Calculations on the (110) surface of HgZnSe2 in I-42d (4.2 Å film) with HLE16 yield an electron affinity of 4.8 eV.
With PBEsol, we obtain for rhombohedral RbPt₂Se₃ in R3̄m, rhombohedral a hole mass (harmonic mean over directions) of 0.983 m_e.
Calculations on the Va_K⁰ defect (6-fold site) in rhombohedral K₃Mn₂O₈ in R3̄m, rhombohedral (26-site supercell) with PBEsol yield a density of states within about 0.4 eV of the Fermi level of 0.439 states/eV per atom, a spin polarisation near the Fermi level of 31.07 %, a net spin moment of the cell of 0.997 μB and a largest spin moment on one atom of 0.322 μB.
Calculations on the Au_Cu defect (5-fold site) in tetragonal La₂PdCu₃Zn₄ in P4̄m2, tetragonal (1-in-12 replacement) with r2SCAN yield a lattice constant a of 4.324 Å, a lattice constant c of 9.935 Å, a mean distance from the doped site to its 5 nearest neighbours of 2.620 Å and a change in volume per atom of 0.759 %.
With r2SCAN, we obtain for tetragonal Mn₂CoRh₅Al₈ in I4/mmm, tetragonal (remark: doubtful: it includes the strain energy of another functional's geometry) an energy of mixing from MnCo3Al4 and MnRh3Al4 in the P4/mmm structure of 8.862 meV/atom.
With HISS, we obtain for the (100) surface of TiMo8 in I4/mmm (9.4 Å film) a density of states within about 0.2 eV of the Fermi level of 0.491 states/eV per atom.
Calculations on the S_Br defect in monoclinic HfCl₂Br₂ in P2/c, monoclinic (1-in-12 replacement) with HSE06+D3(BJ) yield a theoretical widest gap near the Fermi level of 2.019 eV, a theoretical gap between filled and empty levels of 1.984 eV, a net spin moment of the cell of 1 μB and a largest spin moment on one atom of 0.510 μB.
Calculations on a neutral Pt vacancy in IrPtCuAl in F-43m (32-atom cell, from the pure elements) with PET-MAD-S 1.6 (machine-learned potential) yield a formation energy of 1.3 eV.
With PBEsol, we obtain for Ba2Cu3O5 in Immm a formation energy of -1.5 eV per atom.
Measurements on In2Te5 (phase not stated) find a formation enthalpy of -175.3 kJ/mol (298.15 K). Calculations on diindium pentatelluride(I) with r²SCAN+SOC (remark: doubtful: it includes the strain energy of another functional's geometry) yield a formation energy of -0.3 eV per atom.
Calculations on tetragonal NaLiMnI₄ in I4̄, tetragonal with r²SCAN+rVV10 yield a net magnetic moment of 0.7 μB per atom.
With HSE06, we obtain for monoclinic Sc₅Pd₄Si₆ in C2/m, monoclinic a density of states within about 0.4 eV of the Fermi level of 0.214 states/eV per atom.
Calculations on monoclinic Ti₆V₂CN₃ in Cm, monoclinic with r2SCAN yield a formation energy of -1.1 eV per atom.
Calculations on a 2D form of trigonal Li₂HfBr₆ in P3̄1m, trigonal (2L) with r²SCAN+D3(BJ) yield a cleavage energy of 0.2 J/m².
Calculations on Ca substituting for La (site 2 of 2) in La6PSb5 in C2/m (1 in 18) with r2SCAN (remark: doubtful) yield a density of states within about 0.4 eV of the Fermi level of 0.275 states/eV per atom.
With r2SCAN, we obtain for a tetragonal TaNb₂Si₂(100) slab in P4/mbm, tetragonal (thickness t = 13.4 Å) a work function of 4.3 eV.
Calculations on a trigonal CoNiW₂P₄(112̄0) slab in P3̄m1, trigonal (thickness t = 8.2 Å) with PBEsol yield a density of states within about 0.2 eV of the Fermi level of 0.585 states/eV per atom.
Calculations on a 2D form of monoclinic Pt₂Se₃Te in Pm, monoclinic (3L) with rev-vdW-DF2 (remark: doubtful) yield a work function of 4.5 eV.
With HSE06, we obtain for trigonal Sc₂Hf₃N₄ in P3̄m1, trigonal a density of states within about 0.4 eV of the Fermi level of 0.224 states/eV per atom.
Calculations on a tetragonal HfTi₂C₃(100) slab in I4/mmm, tetragonal (thickness t = 9.4 Å) with PBEsol yield a work function of 3.8 eV.
With WC, we obtain for orthorhombic VW₃O₈ in Immm, orthorhombic a net magnetic moment of 0.1 μB per atom.
With r2SCAN, we obtain for a (010) slab of monoclinic scandium vanadate (ScVO₄) in P2/c, monoclinic (thickness t = 15.6 Å) an ionization potential of 7.9 eV.
With r2SCAN, we obtain for a cubic ScZrRuIr(110) slab in F4̄3m, cubic (thickness t = 11.4 Å) a work function of 4.2 eV.
With HSE06+D3(BJ), we obtain for the Nb_Mo⁰ defect (site 1 of 2) in orthorhombic NbMo₂ReS₈ in Pmm2, orthorhombic (24-site supercell) a density of states within about 0.4 eV of the Fermi level of 0.222 states/eV per atom.